Calculated properties

LDA run on Ga4As (space group P-43m, no. 215), same cell size and shape as Ga4P finished: N(E) within ~0.2 eV of EF = 0.340 states/eV per atom
PBEsol run on Ni (space group I4/mmm) finished: N(E) within ~0.2 eV of EF = 1.436 states/eV per atom, mean carrier speed at the Fermi energy = 3.127 10⁵ m/s, degree of spin polarisation around EF = -65.63 %, largest atomic spin magnetic moment = 0.571 μB; vs experimental value: Ni (fcc, Fm-3m): ordered moment 0.6 μB (for Ni, 0 K, neutron diffraction)
PBEsol run on RuFeCr2N (space group P4/mmm, no. 123), external pressure of 3 GPa finished: N(E) within ~0.2 eV of EF = 1.176 states/eV per atom
SCAN run on WTaTi2N4 (space group P3m1, no. 156), -3% (0001) biaxial strain finished: N(E) within ~0.2 eV of EF = 0.369 states/eV per atom
PBE run on Bi4AuPdSb4 (space group C222, no. 21) finished: N(E) within ~0.2 eV of EF = 0.553 states/eV per atom
PBEsol run on GaRhLi2 (space group F-43m, no. 216) finished: N(E) within ~0.2 eV of EF = 0.326 states/eV per atom, mean carrier speed at the Fermi energy = 7.843 10⁵ m/s, unscreened plasma energy averaged over polarisation directions = 6.548 eV, mean ρ0 × λ over crystal directions = 9.488 10⁻¹⁶ Ω m²
PBE run on platinum monogermanide (space group R-3m, no. 166) (remark: doubtful) finished: N(E) within ~0.2 eV of EF = 0.468 states/eV per atom
rev-vdW-DF2 run on ditantalum silicide (space group Fm-3m, no. 225) finished: N(E) within ~0.2 eV of EF = 0.641 states/eV per atom, mean carrier speed at the Fermi energy = 5.647 10⁵ m/s, Voigt–Reuss–Hill shear modulus = 28.60 GPa, Hill-averaged Young's modulus = 81.29 GPa, C11 = 210.1 GPa, C12 = 146.5 GPa
r2SCAN run on TaBiSe4 (space group P-6m2, no. 187) finished: N(E) within ~0.2 eV of EF = 0.705 states/eV per atom
RPBE run on FeHfGe (space group P-62m, no. 189) finished: N(E) within ~0.2 eV of EF = 0.565 states/eV per atom
r2SCAN+rVV10 run on ScBN2 (space group P-6m2, no. 187), same cell size and shape as AlBN2 finished: N(E) within ~0.2 eV of EF = 0.415 states/eV per atom, mean carrier speed at the Fermi energy = 2.492 10⁵ m/s
optB88-vdW run on MoVGeSi3 (space group Amm2, no. 38), external pressure of 1.5 GPa finished: N(E) within ~0.2 eV of EF = 0.367 states/eV per atom
PBE run on ordered Sn0.5Ge0.5S2 (space group Cmmm, no. 65) finished: N(E) within ~0.2 eV of EF = 0.160 states/eV per atom
PBE run on NiPtCo (space group Imm2, no. 44), [100] axis strained uniaxially by +1.5% finished: N(E) within ~0.2 eV of EF = 0.939 states/eV per atom, mean carrier speed at the Fermi energy = 3.266 10⁵ m/s, degree of spin polarisation around EF = -62.94 %, largest atomic spin magnetic moment = 1.928 μB
GFN1-xTB (tight binding) run on Si2CGe (space group P3m1, no. 156) finished: N(E) within ~0.2 eV of EF = 0.051 states/eV per atom
PBEsol run on TlMo3N (space group Pm-3m, no. 221) finished: N(E) within ~0.2 eV of EF = 0.619 states/eV per atom
WC run on Sn2VS6, nanosheet, both in-plane lattice constants changed by +1% (remark: doubtful) finished: N(E) within ~0.2 eV of EF = 0.420 states/eV per atom
LDA run on CuSc2S3Se (space group P-6m2, no. 187), [11-20] axis strained uniaxially by -0.75% finished: N(E) within ~0.2 eV of EF = 0.349 states/eV per atom, degree of spin polarisation around EF = -31.58 %, largest atomic spin magnetic moment = 0.228 μB, uniaxial normal stress (compression negative) = -0.806 GPa
PBEsol run on V3RuCo2Si3 (space group Imm2), +2.4% biaxial strain in the (001) plane, other dimensions held finished: N(E) within ~0.2 eV of EF = 0.554 states/eV per atom, strain energy = 19.82 meV atom⁻¹, ⟨σ∥⟩ (tension positive) = 9.174 GPa
PBEsol run on Fe2Ni3 (space group R-3m), +1.5% biaxial strain in the (0001) plane, other dimensions held finished: N(E) within ~0.2 eV of EF = 1.191 states/eV per atom, degree of spin polarisation around EF = -62.13 %, largest atomic spin magnetic moment = 2.484 μB, strain energy = 6.641 meV atom⁻¹, ⟨σ∥⟩ (tension positive) = 6.949 GPa
PBEsol run on CuSn2 (space group Fm-3m, no. 225) (remark: doubtful) finished: N(E) within ~0.2 eV of EF = 0.464 states/eV per atom, mean carrier speed at the Fermi energy = 11.28 10⁵ m/s
PBE run on AlCoNb2S2 (space group Pm, no. 6) finished: N(E) within ~0.2 eV of EF = 0.386 states/eV per atom
WC run on sudburyite (palladium antimonide) finished: N(E) within ~0.2 eV of EF = 0.461 states/eV per atom, mean carrier speed at the Fermi energy = 7.600 10⁵ m/s
LAK run on AgCu3NiCo3 (space group P-6m2, no. 187) finished: N(E) within ~0.2 eV of EF = 0.590 states/eV per atom, degree of spin polarisation around EF = -54.79 %, largest atomic spin magnetic moment = 2.033 μB